Simulation summary

HSE06 gives a neutral Pt vacancy (site 4 of 5) in Pt5Cu3 (space group P1) (24-atom cell) a density of states N(E) averaged over approximately EF ± 0.4 eV of 0.550 states/eV per atom.
PET-OMAD-S (machine-learned potential) predicts that PtScY (space group P-62m, no. 189) has a volume per atom of 21.8 Å^3/atom.
optB86b-vdW predicts that Bi substituting for Nb in niobium diboride (NbB2) (space group P-3m1, no. 164) (site fraction 1/18) has a density of states N(E) averaged over approximately EF ± 0.4 eV of 0.349 states/eV per atom.
HSE06 gives Ni10Au2InCo3 (space group Pmmm) a density of states N(E) averaged over approximately EF ± 0.4 eV of 0.287 states/eV per atom, a degree of spin polarisation around EF of -28.16 % and a largest local spin magnetic moment μ_spin of 2.259 Bohr magnetons.